At the G0W0@ωB97X-D3(BJ)//ωB97X-D3(BJ) level, gaseous CoCp2 (name: bis(cyclopentadienyl)cobalt) (remark: not checked against measurements; a ground state's spin is unsure) shows a binding energy of occupied level 1 counted down from the HOMO, degenerate levels counted once of 5.8 eV, a binding energy of occupied level 2 counted down from the HOMO, degenerate levels counted once of 7.1 eV, a binding energy of occupied level 3 counted down from the HOMO, degenerate levels counted once of 7.8 eV, a binding energy of occupied level 4 counted down from the HOMO, degenerate levels counted once of 8.1 eV, a binding energy of occupied level 5 counted down from the HOMO, degenerate levels counted once of 8.8 eV and a binding energy of occupied level 6 counted down from the HOMO, degenerate levels counted once of 8.9 eV.
At the G0W0@ωB97X-D3(BJ)//ωB97X-D3(BJ) level, gaseous Ta(NtBu)(NMe2)3 (name: (tert-butylimido)tris(dimethylamido)tantalum) (remark: not checked against measurements) shows a binding energy of occupied level 1 counted down from the HOMO, degenerate levels counted once of 7.6 eV, a binding energy of occupied level 2 counted down from the HOMO, degenerate levels counted once of 8.2 eV, a binding energy of occupied level 3 counted down from the HOMO, degenerate levels counted once of 8.9 eV, a binding energy of occupied level 4 counted down from the HOMO, degenerate levels counted once of 11.3 eV, a binding energy of occupied level 5 counted down from the HOMO, degenerate levels counted once of 11.7 eV and a binding energy of occupied level 6 counted down from the HOMO, degenerate levels counted once of 11.8 eV.
At the G0W0@ωB97X-D3(BJ)//ωB97X-D3(BJ) level, gaseous PH2(NCO) (name: (isocyanato)phosphine) shows a binding energy of occupied level 1 counted down from the HOMO, degenerate levels counted once of 10.1 eV, a binding energy of occupied level 2 counted down from the HOMO, degenerate levels counted once of 11.4 eV, a binding energy of occupied level 3 counted down from the HOMO, degenerate levels counted once of 13.0 eV, a binding energy of occupied level 4 counted down from the HOMO, degenerate levels counted once of 14.5 eV, a binding energy of occupied level 5 counted down from the HOMO, degenerate levels counted once of 16.1 eV and a binding energy of occupied level 6 counted down from the HOMO, degenerate levels counted once of 16.3 eV.
At the G0W0@ωB97X-D3(BJ)//ωB97X-D3(BJ) level, gaseous Fe(CO)3(NMe3) (name: tricarbonyl(trimethylamine)iron) (remark: not checked against measurements) shows a binding energy of occupied level 1 counted down from the HOMO, degenerate levels counted once of 6.6 eV, a binding energy of occupied level 2 counted down from the HOMO, degenerate levels counted once of 6.9 eV, a binding energy of occupied level 3 counted down from the HOMO, degenerate levels counted once of 7.4 eV, a binding energy of occupied level 4 counted down from the HOMO, degenerate levels counted once of 7.8 eV, a binding energy of occupied level 5 counted down from the HOMO, degenerate levels counted once of 8.3 eV and a binding energy of occupied level 6 counted down from the HOMO, degenerate levels counted once of 11.1 eV.